Calculated properties

Ge3Ti2 (C2/m) by r2SCAN => volume 16.2 Å³/atom
As2LaZr (R-3m) by r2SCAN => energy of formation -1.57 eV/atom